1. scheelite-type yttrium orthovanadate (I4_1/a), La substituting for vanadium, 1 out of 4: DFT (PBEsol) net spin magnetization integrated over the cell 2 μB, maximum local spin moment 0.482 μB
2. HfVAu4 intermetallic (P4/mmm): r2SCAN meta-GGA calculated bandgap energy 0.0 eV